Computed values

At the TASK level, near-interface La_Si in SiO₂/4H-SiC (polar faces) (3.0 Å into the amorphous SiO2 from interface 2, the C face, (000-1), of 4H-SiC against SiO2, at a site bonded to 1 C + 3 O) (remark: one site in one model; shallow levels aren't counted; includes a wider rearrangement of the stack) shows a thermodynamically stable charge state with E_F at the 4H-SiC valence band maximum of 1 e and a most stable charge state when E_F lies at the CBM of 4H-SiC of -1 e.